{"compound": "LaCr2P2(101) surface", "space_group": "I4/mmm", "system": "film thickness 10.7 Å", "method": "HSE06", "remark": "doubtful: it includes the strain energy of another functional's geometry", "E_surf [J/m2]": 1.02}
{"compound": "K2CdO2(010) surface", "space_group": "Pbcn", "system": "film thickness 12.3 Å", "method": "r²SCAN+D3(BJ)-ATM", "E_vac − E_VBM [eV]": 3.57}
{"compound": "Sr2NiCu(10-10) surface", "space_group": "P6_3/mmc", "system": "film thickness 7.2 Å", "method": "r²SCAN+rVV10", "E_surf [J/m2]": 0.92}
{"compound": "Nb5BGe3", "space_group": "P6_3/mcm", "method": "mTASK", "electronic DOS in a window of about ±0.4 eV centered on the Fermi energy [states/eV per atom]": 0.425}
{"compound": "Hf2Zr2NbS10", "space_group": "P-3m1", "system": "neutral sulfur-on-zirconium antisite, 45-atom host supercell", "method": "r²SCAN+D3(BJ)", "mean outward relaxation of the nearest neighbours around the defect [Å]": -0.073, "maximum atomic displacement in the host lattice [Å]": 0.254}
{"compound": "VWGe4", "space_group": "P4/mmm", "method": "SevenNet-l3i5 (machine-learned potential)", "lowest zone-centre optic mode frequency (negative when imaginary) [1/cm]": 92.89}
{"compound": "NiPSe3", "space_group": "C2/m", "method": "GAM", "remark": "not the ground state", "total magnetic moment per atom [Bohr magnetons per atom]": 0.35}
{"compound": "MgPt6Al", "space_group": "P4/mmm", "method": "HSE06", "electronic DOS in a window of about ±0.4 eV centered on the Fermi energy [states/eV per atom]": 0.538}
{"compound": "HfZrS2Te2", "system": "antimony on the tellurium site in a sheet, doped with 12.5% antimony", "method": "r2SCAN", "height difference Δz between the highest and lowest atoms [Å]": 3.862, "average nearest-neighbor distance at the 3-coordinate dopant site [Å]": 2.896, "relative change in area per atom [%]": -0.928}
{"compound": "InSe2", "space_group": "C2/m", "system": "sheet, 1 layer", "method": "HSE06+D3", "average distance from each atom to its closest neighbor [Å]": 2.542, "height difference Δz between the highest and lowest atoms [Å]": 8.037, "a [Å]": 3.903, "lattice parameter b [Å]": 7.281}
{"compound": "Li2GeF6", "space_group": "P4_2/mnm", "method": "HSE06", "calculated min. direct gap [eV]": 8.804}
{"compound": "CdMn2Br6", "space_group": "C2/m", "system": "ultrathin sheet, 2 monolayers", "method": "LDA", "total magnetic moment per atom [Bohr magnetons per atom]": 1.11}
{"compound": "TiV4Cr(010) surface", "space_group": "C2/m", "system": "film thickness 8.3 Å", "method": "HSE06", "calculated band-gap energy [eV]": 0.00}
{"compound": "MnFe2PtNi2", "space_group": "P4mm", "method": "r2SCAN", "remark": "not the ground state", "electronic DOS in a window of about ±0.2 eV centered on the Fermi energy [states/eV per atom]": 0.619, "spin polarization near the Fermi level [%]": -51.65, "maximum local spin moment [μ_B]": 3.711}
{"compound": "CaAuZnGa2", "space_group": "Imm2", "system": "neutral calcium-on-gallium antisite (4-fold site), 25-atom host supercell", "method": "PBEsol", "electronic DOS in a window of about ±0.4 eV centered on the Fermi energy [states/eV per atom]": 0.398}
{"compound": "Mn2FeCoAl2", "space_group": "P4mm", "method": "N12", "average volume per atom [Å3/atom]": 11.3}
{"compound": "NaTaN2", "space_group": "I-42d", "method": "PBEsol", "average high-frequency dielectric constant": 5.686, "directionally averaged long-wavelength refractive index": 2.385, "refractive index difference ne − no": 0.191}
{"compound": "wolframite-type GaNbO4(010) surface", "system": "film thickness 5.6 Å", "method": "r²SCAN+D3(BJ)-ATM", "remark": "doubtful: the cells may differ in a second way, such as a distortion that only some of them made, so their differences needn't come from the stated change", "E_surf [J/m2]": 0.80}
{"compound": "CaCuAs", "space_group": "P31m", "system": "Ni substituting for Cu, 1 in 9", "method": "mBEEF", "cell spin magnetic moment [μ_B]": 1, "maximum local spin moment [μ_B]": 0.780}
{"compound": "RbCuMnTeS", "space_group": "C222_1", "method": "r2SCAN", "remark": "not the ground state", "maximum local spin moment [μ_B]": 4.291, "formation energy referenced to the I-4m2 phases of RbCuMnTe2 and RbCuMnS2 [meV/atom]": 21.25}
{"compound": "TiAuAl(11-20) surface", "space_group": "P6_3/mmc", "system": "film thickness 4.4 Å", "method": "PBEsol+DMFT", "maximum dynamically screened moment of a d shell in the paramagnetic state [μ_B]": 0.471, "max. instantaneous d moment [μ_B]": 1.712, "QP mass enhancement": 1.337}
{"compound": "ZrRuFeSn(110) surface", "space_group": "F-43m", "system": "film thickness 11.1 Å", "method": "r2SCAN", "remark": "doubtful", "work function Φ [eV]": 4.13}
{"compound": "V4AgS8", "space_group": "I-4m2", "method": "PBEsol", "remark": "without LO-TO splitting", "highest phonon wavenumber at q = 0 (without LO–TO splitting) [1/cm]": 412}
{"compound": "Au6Ag2Ge(110) surface", "space_group": "Cmmm", "system": "film thickness 13.8 Å", "method": "LDA", "electronic DOS in a window of about ±0.2 eV centered on the Fermi energy [states/eV per atom]": 0.355}